First-principles data

r²SCAN+rVV10 gives orthorhombic ordered CdS0.75Se0.25 in Pmm2 an atomic volume of 23 A^3/atom.

r2SCAN meta-GGA gives rutile-type silicon dioxide a total-energy difference E − E_C2/m of -56.46 meV/atom.

rev-vdW-DF2 predicts that monoclinic GeScSbTe4 in Cm has an atomic volume of 31 A^3/atom.

DFT (PBEsol) predicts that rhombohedral ZnAu4Zr2Y in R-3m (fixed YZr2Rh4Zn cell) has a computed band-gap energy of 0.0 eV.

HSE06 hybrid DFT gives orthorhombic RhCa2 in Pnma a lowest optical-branch frequency at the BZ center (negative for an imaginary mode) of 43.38 cm-1.

PET-OMat-S+D3(BJ) (machine-learned potential) gives rhombohedral Cu3LiNa2C6 in R32 a formation energy of 0.4 eV per atom.

HSE06 hybrid DFT predicts that monoclinic Co3Ru7Mo2 in Pm (sheared by +6.75% between the [100] and [010] axes) has a net magnetization of 0.4 μB per atom.

HLE17 predicts that Bi2InGaC2O2 in P3m1 (remark: doubtful) has an electron effective mass m* of 0.23 m_e.

DFT (PBEsol) gives cubic Rh3IrTi4As4 in P-43m a bulk modulus of 176 GPa.

optPBE-vdW predicts that hexagonal Pd2ZrMg in P6_3/mmc has a DOS within ~0.2 eV of E_F of 0.661 states/eV per atom, a G_H of 36.82 GPa, an aggregate Young's modulus Y (VRH) of 100.1 GPa, an elastic modulus C11 of 169.6 GPa, an elastic modulus C12 of 88.11 GPa and an elastic modulus C13 of 89.54 GPa.

r2SCAN meta-GGA predicts that tetragonal ordered Cr4In0.5Ga0.5 in P4/m (sheared by +1.5% between the [110] and [001] axes) has a net magnetization of 0.0 μB per atom.

PET-OMat-S (machine-learned potential) predicts that hexagonal CoRh3 in P6_3/mmc has a bulk modulus of 216 GPa.

DFT (PBEsol) gives monoclinic W3Zr3C5 in Cm (ε_biax = -1% in the (001) plane) an atomic volume of 12 A^3/atom.

DFT (PBEsol) gives tetragonal Sn2LaKO6 in P4/mmm an atomic volume of 13 A^3/atom.

MACE-MPA-0 (machine-learned potential) gives cubic AlPd4U in F-43m (remark: without LO-TO splitting) an ω_max(Γ) of 287 cm-1.

HSE12+SOC gives triclinic C4H5BrN2O in P-1 (at 1 GPa) (remark: doubtful) an electron effective mass m* of 3.06 m_e.

DFT (PBEsol) gives Ga2SiO5 in Pnma (at 9 GPa) an orientationally averaged effective hole mass (harmonic average) of 3.237 m_e.

MACE-MPA-0 (machine-learned potential) gives monoclinic ZnGe2O5 in C2/c an atomic volume of 12 A^3/atom.

HSE06 hybrid DFT gives orthorhombic Al4N2AsSb in Pmm2 a lowest optical-branch frequency at the BZ center (negative for an imaginary mode) of 69.54 cm-1.

MACE-MPA-0 (machine-learned potential) gives tetragonal RhCa2O4 in I4/mmm an atomic volume of 13 A^3/atom.

DFT (PBEsol) predicts that H-phase AlTi2C (uniaxial strain ∥ [1-100]: -1%) has a DOS within ~0.2 eV of E_F of 0.340 states/eV per atom, an energy relative to the unstrained structure of 1.332 meV/atom and a σ (uniaxial, tension positive) of -3.053 GPa.

DFT (PBEsol) predicts that rhombohedral WMg3O6 in R3 has a bulk modulus of 154 GPa.

SevenNet-l3i5 (machine-learned potential) predicts that orthorhombic Zn2AgMgSe4 in Fmm2 has an atomic volume of 25 A^3/atom.

DFT-LDA gives rhombohedral RhKSe2 in R-3m (uniaxial strain ∥ [0001]: +2%) a computed band-gap energy of 0.6 eV.